Simulation summary

an isolated pair of neutral Sr and Hf atoms, lowest electronic state found
functional: scalar-relativistic r2SCAN
highest occupied orbital energy (1.4 Å apart): -3.66 eV
highest occupied orbital energy (1.5 Å apart): -3.16 eV
highest occupied orbital energy (1.6 Å apart): -2.81 eV
highest occupied orbital energy (1.8 Å apart): -2.45 eV
highest occupied orbital energy (2 Å apart): -2.85 eV
highest occupied orbital energy (2.2 Å apart): -2.85 eV